Simulation summary

| Compound | Symmetry | Case | Functional | Remark | Result |
|---|---|---|---|---|---|
| Mg2RuH4 | Cmcm | Mn substituting for Ru, 1 in 8 | PBEsol+DMFT | - | maximum long-time d-shell magnetic moment in the paramagnetic phase 1.105 μB; maximum short-time (τ = 0) d-shell moment 1.760 μB |
| Ti2ZnN MAX phase(10-10) surface | - | 7.8 Å film | r2SCAN | - | vacuum work function 3.97 eV |
| K2HgSnTe4 | I-42m | - | r2SCAN | - | C44 8.50 GPa; Poisson's ratio from the Hill-averaged bulk and shear moduli 0.259; vL (polycrystal) 2.453 km/s; aggregate shear-wave velocity VS 1.399 km/s; θD^el 141.3 K |
| SrAgSi | #119 | Zn substitutional on Ag, 1 in 10 | r²SCAN+SOC | - | density of electronic states g(E) within roughly 0.4 eV on either side of the Fermi level 0.503 states/eV per atom |
| VW3Se8 | #25 | - | r²SCAN+D3(BJ) | doubtful: a missing or small moment may come from starting with too little spin, or none | density of electronic states g(E) within roughly 0.4 eV on either side of the Fermi level 0.283 states/eV per atom |
| Y7AuO12 | #1 | middle pair | r²SCAN+D3(BJ) | doubtful: it includes the strain energy of another functional's geometry | binding energy Eb of the defect pair (negative for attraction) -1.435 eV |
| RhCo2Ni | P4mm | (110) surface, 3.6 Å film | SevenNet-l3i5 (machine-learned potential) | - | surface energy γ 1.74 J/m^2 |
| Ba2SrNBi | #123 | - | r2SCAN | - | V/N 32.3 Å3/atom |